| crystal | case | method | remark | result |
|---|---|---|---|---|
| bilayer of WSSe (S-W-Se from the bottom) on WSSe (Se-W-S from the bottom) with its upper layer shifted 5/12 of the cell's long diagonal from AbA AbA stacking | under a vertical pressure of 8 GPa, sites lettered from the bottom, anions in capitals, AbA BcB is at 1/3 | r²SCAN+rVV10 | not checked against measurements | enthalpy relative to AbA BcB stacking 31.68 meV per unit cell; spacing of the atomic planes bounding the van der Waals gap 2.636 Å; ΔV (top vacuum − bottom vacuum) -106.2 mV |
| two-layer MoSSe stack with atomic planes Se, Mo, S, S, Mo, Se from bottom to top, in the intermediate stacking halfway between AbA BcB and AbA CaC | compressed along the stacking direction at 4 GPa, stacking written bottom first, anions in caps | HSE06-D3(BJ) on r²SCAN+rVV10 geometries | not checked against measurements; sensitive to the layer spacing, which this method didn't relax | enthalpy relative to AbA BcB stacking 51.64 meV per unit cell |